First-principles data

We ran r²SCAN+SOC on Lu substituting for Ti (3-fold site) in TiO (P-62m) (1 in 18) and found that its ΔE_sub is 0.27 eV.

When Al substituting for Si in Cs2SiH6 (Fm-3m) (1 in 8) is calculated with r2SCAN, the ΔE_sub is 1.97 eV.

We ran HSE06 on O substituting for N (next to 1 Al) in In3AlN3P (P3m1) (1 in 12) and found that its ΔE_sub is -1.96 eV.

We ran r2SCAN on In substituting for Y in fergusonite YNbO4 (C2/c) (1 in 4) and found that its ΔE_sub is 6.31 eV.